Computed values

compound	space group	case	method	e²qQ/h of ²⁷Al [MHz]	Voronoi atomic spin population ρ [electrons]
wurtzite AlN	P63mc	O on N's site next to Zr on Al's site, charge -1, spin 1/2, about Cs symmetry, nucleus: Al with 4 N at 1.88 to 1.90 Å, 5.32 Å from the atom with the most spin, mean of 2 alike	DD-PBE0 on HSE06 geometries	1.62	0.004
alpha-Al2O3	R-3c	Mg on Al's site next to Y on Al's site, charge +2, spin 3/2, about C1 symmetry, nucleus: Al with 6 O at 1.83 to 2.00 Å, 1.89 Å from the atom with the most spin	r²SCAN on HSE06 geometries	-2.79	-0.008